{"formula": "AP-stacked bilayer GeI2 along the sliding path from AbC AcB to AbC BaC", "case": "bottom-up stacking notation, uppercase anions", "xc": "r2SCAN+rVV10", "remark": "not checked against measurements", "2D elastic stiffness c11 (single layer) [N/m]": 28.7, "2D elastic stiffness c12 (single layer) [N/m]": 6.8}
{"formula": "Ru", "sg": "P6_3/mmc", "case": "Al_Ru–S_Ru defect pair, periodic simulation cell of 96 sites", "xc": "PBEsol on rescaled r2SCAN geometries", "remark": "the same calculation in r2SCAN missed its lab check on indium's pairs in Cu and Ag; the interaction reaches far, so further shells and periodic images may matter", "maximum binding energy among the configurations examined (attraction positive) [eV]": 0.334}
{"formula": "a-Ga-Zn-O (cation ratio Ga:Zn = 1:1)", "case": "O atom (bonded to 2 Ga and 2 Zn at 1.84 to 2.41 Å), pristine structure from quench run 8", "xc": "r2SCAN with semicore states", "remark": "such values missed their lab check; a learned potential made the glass", "¹⁷O quadrupole coupling constant (C_Q) [MHz]": 4.60}
{"formula": "single adatom of Mg at a step of type A (square microfacet) on Cu(111)", "xc": "RPBE", "remark": "the same calculation in r2SCAN+rVV10 missed its lab check on metal adatoms", "adatom adsorption energy at the lower step edge, referenced to the isolated atom (negative if bound) [eV]": -1.772}